compound	space group	case	method	result
rhombohedral LiCa2IO6	R-3	-	r²SCAN shifted to the HSE06 gap	direct absorption onset at α = 1 μm⁻¹ 5.45 eV; calculated optical absorption onset relative to E_g 0.43 eV; direct absorption onset at α = 10 μm⁻¹ 5.91 eV; linear absorption coefficient (direct transitions, 589 nm) 0.00 per μm; ideal solar cell efficiency for a 0.5 μm thick absorber with direct absorption only 0.0 %
tetragonal Ba2Mg3AgSn4	P-4m2	119Sn Mössbauer spectrum	r2SCAN	mean IS (vs. CaSnO3 or SnO2) 2.06 mm/s
tetragonal CaAg4Al2	I4/mmm	-	r2SCAN	L* value 83; redness (a*) 4; color parameter b* -3; chroma in the CIE L*a*b* colour space 4
monoclinic V2S3 (divanadium trisulfide)	P21/c	-	r2SCAN	NN V–S separation 2.35 angstrom